First-principles data

ωB97X-D3(BJ) run on the gas-phase protolysis Mo(CH2CHCH2)4 + HCl → Mo(CH2CHCH2)3Cl + CH3CHCH2 finished: Mo-Cl distance (new bond in the first product) = 2.39 Å, Mo-Cl Mayer bond order (new bond in the first product) = 0.99, Hirshfeld charge on the Mo in the first product = 0.54 e, H-C distance (new bond in the second product) = 1.10 Å, H-C Mayer bond order (new bond in the second product) = 0.96
ωB97X-D3(BJ) run on MoO₂Cl₂(g) + CH₃C(O)OH(g) → MoO₂(CH₃C(O)O)Cl(g) + HCl(g) finished: Mo-Cl distance (reacting bond in the first reactant) = 2.24 Å, Mo-Cl Mayer bond order (reacting bond in the first reactant) = 1.00, Hirshfeld charge on the Mo in the first reactant = 0.89 e, H-O distance (reacting bond in the second reactant) = 0.97 Å, H-O Mayer bond order (reacting bond in the second reactant) = 0.95